Calculated properties

antiperovskite Sc₃InN (space group No. 221), element: Sc by PBEsol, harmonic => root-mean-square displacement of Sc along one axis at 298 K by PBEsol 0.070 Å